{"compound": "SiH4* → SiH3* + H* on Ir(211) precovered with 14.6 F/nm²", "system": "lateral cell area: 1.09 nm²", "method": "harmonic transition-state theory on rev-vdW-DF2", "remark": "this method missed its lab check on clean surfaces' barriers; the layer rearranges into a lower form than its reference; it may split as it lands; the layer has a lower arrangement that the search missed; counts from the reactant's rearranged layer; the top may be too high, as its layer is in a higher form than the reactant's; the barrier may be too low, as DFT didn't follow the whole path", "log10(k_f/s⁻¹) at 200 °C": 2.8, "log10(k_f/s⁻¹) at 300 °C": 4.5, "log10(k_f/s⁻¹) at 400 °C": 5.7}
{"compound": "the reaction NiHCl* → NiCl* + H* on Al-terminated NiAl(100)", "method": "harmonic transition-state theory on RPBE//rev-vdW-DF2", "log10(k_f/s⁻¹) at 200 °C": 7.4, "log10(k_f/s⁻¹) at 300 °C": 8.5, "log10(k_f/s⁻¹) at 400 °C": 9.2, "300 °C reverse rate constant per site at unit coverages, log10(k/s⁻¹)": 9.2}
{"compound": "breakdown of SiCl2CH3 already adsorbed on Si/Ti-terminated Ti5Si3(0001) into CH3* and SiCl2*", "method": "harmonic transition-state theory on rev-vdW-DF2", "remark": "this method missed its lab check on barriers; the program warned about an electronic state", "log10(k_f/s⁻¹) at 200 °C": -4.0, "log10(k_f/s⁻¹) at 300 °C": -0.8, "log10(k_f/s⁻¹) at 400 °C": 1.4, "300 °C reverse rate constant per site at unit coverages, log10(k/s⁻¹)": -5.4}
{"compound": "chlorine transfer to the surface (AlCl3* → AlCl2* + Cl*) on Al-terminated RuAl(100) with an initial Al adatom density of 14.9 nm⁻²", "system": "lateral cell area: 1.07 nm²", "method": "harmonic transition-state theory on rev-vdW-DF2", "remark": "this method missed its lab check on clean surfaces' barriers; the layer is metastable; may be too fast, as any rise to the separated fragments isn't counted", "log10(k_f/s⁻¹) at 200 °C": 9.5, "log10(k_f/s⁻¹) at 300 °C": 10.1, "log10(k_f/s⁻¹) at 400 °C": 10.5, "log10 of the probability of reaction per surface impingement from the gas at 300 °C": 0.0}
{"compound": "fluorine transfer to the surface (MoF5* → MoF4* + F*) on Si-terminated Mo3Si(110) with an initial Si adatom density of 17.7 nm⁻²", "system": "lateral cell area: 1.35 nm²", "method": "harmonic transition-state theory on RPBE//rev-vdW-DF2", "remark": "the surface itself rearranges; the barrier may be too high, as the path starts above the reactants' lowest state; the search may have missed a lower arrangement of the layer; the barrier may be too low, as DFT didn't follow the whole path", "log10(k_f/s⁻¹) at 200 °C": 10.2, "log10(k_f/s⁻¹) at 300 °C": 10.6, "log10(k_f/s⁻¹) at 400 °C": 11.0, "300 °C reverse rate constant per site at unit coverages, log10(k/s⁻¹)": 1.6}
{"compound": "bond-breaking step CH2NC* → CH2* + CN* on C54-TiSi2(131) (a < b < c) terminated in Si/Ti", "method": "harmonic transition-state theory on optB88-vdW//rev-vdW-DF2", "remark": "the same calculation in rev-vdW-DF2 missed its lab check on barriers", "log10(k_f/s⁻¹) at 200 °C": 2.6, "log10(k_f/s⁻¹) at 300 °C": 4.3, "log10(k_f/s⁻¹) at 400 °C": 5.6, "300 °C reverse rate constant per site at unit coverages, log10(k/s⁻¹)": -2.6}
{"compound": "reaction Al(CH3CH(CH2)CH3)(iPr-amd)* → Al(CH3CH(CH2)CH3)* + iPr-amd* on Al/Cu-terminated η2-CuAl(001) (axes b < c < a)", "system": "iPr-amd: N,N'-diisopropylacetamidinate", "method": "harmonic transition-state theory on RPBE//rev-vdW-DF2", "log10(k_f/s⁻¹) at 200 °C": 7.5, "log10(k_f/s⁻¹) at 300 °C": 8.7, "log10(k_f/s⁻¹) at 400 °C": 9.5, "300 °C reverse rate constant per site at unit coverages, log10(k/s⁻¹)": 2.6}
{"compound": "dissociation of adsorbed Co(CH2CHCH2)(CO)3 into adsorbed Co(CO)3 and CH2CHCH2 on Si-terminated CoSi2(111) with 6.1 preadsorbed I atoms per nm²", "system": "lateral cell area: 1.49 nm²", "method": "harmonic transition-state theory on RPBE//rev-vdW-DF2", "remark": "the barrier may be far too high, as the path may not begin at the reactant's lowest pose; the layer rearranges into a higher form than its reference, and a lower one may exist; the search may have missed a lower arrangement of the layer; a lower path may have been missed; may be too fast, as any rise to the separated fragments isn't counted; the reactant is unbound in this method, so this means little", "log10(k_f/s⁻¹) at 200 °C": -23.9, "log10(k_f/s⁻¹) at 300 °C": -17.7, "log10(k_f/s⁻¹) at 400 °C": -13.4}
{"compound": "splitting of chemisorbed SiH3I into adsorbed SiH3 and an iodine adatom on Si-terminated Mo5Si3(110)", "method": "harmonic transition-state theory on rev-vdW-DF2", "remark": "this method missed its lab check on barriers; it probably has a faster way to split; only an estimate, as no saddle converged", "log10(k_f/s⁻¹) at 200 °C": 8.8, "log10(k_f/s⁻¹) at 300 °C": 9.4, "log10(k_f/s⁻¹) at 400 °C": 9.8, "300 °C reverse rate constant per site at unit coverages, log10(k/s⁻¹)": -1.0, "log10 of the probability of reaction per surface impingement from the gas at 300 °C": 0.0}
{"compound": "the reaction Ni(CH2CHCH2)2* → Ni(CH2CHCH2)(CH2CCH2)* + H* on Si-terminated NiSi2(111) precovered with 7.8 H per nm²", "system": "1.15 nm² cell", "method": "harmonic transition-state theory on RPBE//rev-vdW-DF2", "remark": "the layer rearranges into a higher form than its reference, and a lower one may exist; the barrier may be too low, as DFT didn't follow the whole path; may be too fast, as any rise to the separated fragments isn't counted", "log10(k_f/s⁻¹) at 200 °C": 0.1, "log10(k_f/s⁻¹) at 300 °C": 2.5, "log10(k_f/s⁻¹) at 400 °C": 4.2, "common logarithm of the reaction probability per surface collision from the gas phase at 300 °C, layer blocking not included": -17.0}
{"compound": "the reaction CH3CHCH* → CH2CHCH* + H* on Al-terminated Ni2Al3(10-11)", "method": "harmonic transition-state theory on rev-vdW-DF2", "remark": "this method missed its lab check on barriers", "log10(k_f/s⁻¹) at 200 °C": 3.0, "log10(k_f/s⁻¹) at 300 °C": 4.7, "log10(k_f/s⁻¹) at 400 °C": 5.9, "300 °C reverse rate constant per site at unit coverages, log10(k/s⁻¹)": 1.1}
{"compound": "reaction MoCl4* + H* → MoCl3* + HCl* on Mo/Si-terminated tetragonal MoSi2(110)", "method": "harmonic transition-state theory on rev-vdW-DF2", "remark": "this method missed its lab check on barriers; the path's real top is probably higher; only an estimate, as no saddle converged", "log10(k_f/s⁻¹) at 200 °C, per site at unit coverages": -5.3, "log10(k_f/s⁻¹) at 300 °C, per site at unit coverages": -1.7, "log10(k_f/s⁻¹) at 400 °C, per site at unit coverages": 0.7, "300 °C reverse rate constant per site at unit coverages, log10(k/s⁻¹)": 11.1}
{"compound": "dissociation of adsorbed SiHCl3 into adsorbed SiHCl2 and Cl on Br-covered, Si-terminated tetragonal WSi2(112) (6.4 Br nm⁻²)", "system": "lateral cell area: 1.24 nm²", "method": "harmonic transition-state theory on r²SCAN+rVV10//rev-vdW-DF2", "remark": "the same calculation in rev-vdW-DF2 missed its lab check on clean surfaces' barriers; the surface itself rearranges; the layer has a lower arrangement that the search missed; the barrier may be too high, as the path starts above the reactants' lowest state; the layer rearranges into a higher form than its reference, and a lower one may exist", "log10(k_f/s⁻¹) at 200 °C": -11.6, "log10(k_f/s⁻¹) at 300 °C": -7.5, "log10(k_f/s⁻¹) at 400 °C": -4.6}
{"compound": "the reaction Al(CH3)2* → Al(CH3)* + CH3* on Al/Rh-terminated RhAl(110) precovered with 9.9 Al per nm²", "system": "1.01 nm² cell", "method": "harmonic transition-state theory on r²SCAN+rVV10//rev-vdW-DF2", "remark": "the same calculation in rev-vdW-DF2 missed its lab check on clean surfaces' barriers; the saddle is mainly another motion than the bond's breaking", "log10(k_f/s⁻¹) at 200 °C": 12.7, "log10(k_f/s⁻¹) at 300 °C": 12.7, "log10(k_f/s⁻¹) at 400 °C": 12.7, "300 °C reverse rate constant per site at unit coverages, log10(k/s⁻¹)": 2.1}
{"compound": "H2* + I* → HI* + H* step on the Hf/N-terminated (100) facet of HfN", "method": "harmonic transition-state theory on RPBE//rev-vdW-DF2", "remark": "freeing the products takes more than this barrier; the path's real top is probably higher; only an estimate, as no saddle converged; a reactant or product has no intact minimum", "log10(k_f/s⁻¹) at 200 °C, per site at unit coverages": -8.1, "log10(k_f/s⁻¹) at 300 °C, per site at unit coverages": -4.7, "log10(k_f/s⁻¹) at 400 °C, per site at unit coverages": -2.3}
{"compound": "splitting of surface-bound SiCl4 into surface-bound SiCl3 and Cl on the Ni/Si-terminated (111) face of NiSi already carrying 7.8 adsorbed nickel atoms per square nanometer", "system": "lateral cell area: 1.16 nm²", "method": "harmonic transition-state theory on r²SCAN+rVV10//rev-vdW-DF2", "remark": "the same calculation in rev-vdW-DF2 missed its lab check on clean surfaces' barriers; DFT didn't follow the whole path; may be too fast, as any rise to the separated fragments isn't counted", "log10(k_f/s⁻¹) at 200 °C": 11.3, "log10(k_f/s⁻¹) at 300 °C": 11.5, "log10(k_f/s⁻¹) at 400 °C": 11.6, "log10 of the probability of reaction per surface impingement from the gas at 300 °C": 0.0}
{"compound": "bond cleavage in SiClCH3* to yield CH3* and SiCl* on the Si-terminated HfSi(210) slab (bulk cell with b < c < a)", "method": "harmonic transition-state theory on r²SCAN+rVV10//rev-vdW-DF2", "remark": "the same calculation in rev-vdW-DF2 missed its lab check on barriers", "log10(k_f/s⁻¹) at 200 °C": -1.0, "log10(k_f/s⁻¹) at 300 °C": 1.6, "log10(k_f/s⁻¹) at 400 °C": 3.4, "300 °C reverse rate constant per site at unit coverages, log10(k/s⁻¹)": 9.6}
{"compound": "the reaction Zr(N(CH3)2)3(Cp)* → Zr(cyclo[CCHCHCHCH])(N(CH3)2)3* + H* on Al-terminated D023-ZrAl3(110)", "method": "harmonic transition-state theory on optB88-vdW//rev-vdW-DF2", "remark": "the same calculation in rev-vdW-DF2 missed its lab check on barriers", "log10(k_f/s⁻¹) at 200 °C": 3.8, "log10(k_f/s⁻¹) at 300 °C": 5.5, "log10(k_f/s⁻¹) at 400 °C": 6.7, "300 °C reverse rate constant per site at unit coverages, log10(k/s⁻¹)": -0.5, "log10 of the probability of reaction per surface impingement from the gas at 300 °C": -1.5}
{"compound": "CH3CH2OH* + F* → CH3CH2O* + HF* on Pt(111)", "method": "harmonic transition-state theory on r²SCAN+rVV10//rev-vdW-DF2", "remark": "the same calculation in rev-vdW-DF2 missed its lab check on barriers; a lower minimum lies just before the saddle", "log10(k_f/s⁻¹) at 200 °C, per site at unit coverages": 13.0, "log10(k_f/s⁻¹) at 300 °C, per site at unit coverages": 13.1, "log10(k_f/s⁻¹) at 400 °C, per site at unit coverages": 13.1}
{"compound": "elementary step H2O2_ad → 2 OH_ad on Mo(110) with an O precoverage of 10.7 × 10¹⁴ atoms/cm²", "system": "lateral cell area: 1.12 nm²", "method": "harmonic transition-state theory on optB88-vdW//rev-vdW-DF2", "remark": "the same calculation in rev-vdW-DF2 missed its lab check on clean surfaces' barriers; an adsorbed state may be short-lived; the layer has a lower arrangement that the search missed; no saddle, as the path falls straight to the products", "log10(k_f/s⁻¹) at 200 °C": 13.0, "log10(k_f/s⁻¹) at 300 °C": 13.1, "log10(k_f/s⁻¹) at 400 °C": 13.1}
{"compound": "reaction Mo(HN(CH3)2)(N(CH3)2)3N* → Mo(N(CH3)2)3N* + HN(CH3)2* on Mo/N-terminated β-Mo2N(001)", "method": "harmonic transition-state theory on rev-vdW-DF2", "remark": "this method missed its lab check on barriers; only an estimate, as no saddle converged", "log10(k_f/s⁻¹) at 200 °C": 5.2, "log10(k_f/s⁻¹) at 300 °C": 6.9, "log10(k_f/s⁻¹) at 400 °C": 8.1, "300 °C reverse rate constant per site at unit coverages, log10(k/s⁻¹)": -9.9}
{"compound": "reaction NbBr5* → NbBr4* + Br* on Si-terminated NbSi2(10-12) precovered with 6.5 CH3 per nm²", "system": "lateral cell area: 1.53 nm²", "method": "harmonic transition-state theory on RPBE//rev-vdW-DF2", "remark": "the surface itself rearranges; includes a transfer of charge that depends on the cell, and is probably overstated; it may split as it lands; the barrier may be far too high, as the path may not begin at the reactant's lowest pose; the layer rearranges into a higher form than its reference, and a lower one may exist; may include a further rebuilding of the surface; only an estimate, as no saddle converged; may be too fast, as any rise to the separated fragments isn't counted", "log10(k_f/s⁻¹) at 200 °C": -22.9, "log10(k_f/s⁻¹) at 300 °C": -17.2, "log10(k_f/s⁻¹) at 400 °C": -13.1}
{"compound": "the reaction TiI4* → TiI3* + I* on Al-terminated Al3Ti(110) precovered with 3.6 CH3CH(CH2)CH3 per nm²", "system": "1.4 nm² cell", "method": "harmonic transition-state theory on rev-vdW-DF2", "remark": "this method missed its lab check on clean surfaces' barriers; it may split as it lands; may be too fast, as any rise to the separated fragments isn't counted", "log10(k_f/s⁻¹) at 200 °C": 2.1, "log10(k_f/s⁻¹) at 300 °C": 4.0, "log10(k_f/s⁻¹) at 400 °C": 5.2}
{"compound": "CH3CH(CH3)OH* → CH3CH(CH3)O* + H* on Ru(0001) precovered with 4.9 C2H5/nm²", "system": "lateral cell area: 1.02 nm²", "method": "harmonic transition-state theory on r²SCAN+rVV10//rev-vdW-DF2", "remark": "the same calculation in rev-vdW-DF2 missed its lab check on clean surfaces' barriers; the layer has a lower arrangement that the search missed; the search may have missed a lower arrangement of the layer; may be too fast, as any rise to the separated fragments isn't counted", "log10(k_f/s⁻¹) at 200 °C": 7.7, "log10(k_f/s⁻¹) at 300 °C": 8.6, "log10(k_f/s⁻¹) at 400 °C": 9.2}